amorphous SiO2 with 4.1 OH per 100 Å² of surface, (2,4-dimethylpentadienyl)(ethylcyclopentadienyl)ruthenium adsorbed on a full inhibitor layer of (dimethylamino)trimethylsilane (bound by SiMe3(NMe2) + H* → SiC3H9* + C2H7N; 2.8 per nm²), less one molecule per cell,, 1.45 nm² supercell / transition-state theory on HSE06-D3(BJ)//r2SCAN+rVV10 (remark: not checked against measurements; one patch of a glass that a learned potential made; the slab has a lower form; with estimated vibrations) / Arrhenius activation energy of molecular desorption at 250 °C 0.75 eV / log10(k_des/s⁻¹) for molecular desorption at 150 °C 9.9 / log10(k_des/s⁻¹) for molecular desorption at 250 °C 11.7 / log10(k_des/s⁻¹) for molecular desorption at 350 °C 12.8